First-principles data

## D022 NbNi₃, +1.5% isotropic strain within the (001) plane
r²SCAN results
average DOS within approximately ±0.2 eV of the Fermi level: 0.412 states/eV per atom
avg. Fermi velocity vF: 4.134 10⁵ m/s
energy difference ΔE with respect to the unstrained lattice: 4.982 meV/atom
average of the two in-plane principal stresses (tension taken as positive): 4.457 GPa

## C7H8S (space group P21)
DD-r2SCANH results
calculated electronic band gap: 6.6 eV

## Sc₃Pd₂Ga₄ (space group P-6)
HSE results
atomic volume: 17 A^3/atom

## Zr2Mn (space group I4/mmm)
GGA-PBEsol results
atomic volume: 18 A^3/atom

## Al₂GaP₂As (space group I4mm)
rMS-RPBEl results
average DOS within approximately ±0.2 eV of the Fermi level: 0.396 states/eV per atom

## BiVO₃ (space group R3c)
PET-OMat-S (machine-learned potential) results
atomic volume: 13 A^3/atom

## Cd2Zn3Se5 (space group I-4m2), +1.2% biaxial strain in the (001) plane
r²SCAN results
calculated lowest direct band-gap energy E_dir: 1.390 eV

## Li₂SnF₆ (space group R3)
HSE results
electron effective mass: 0.81 m_e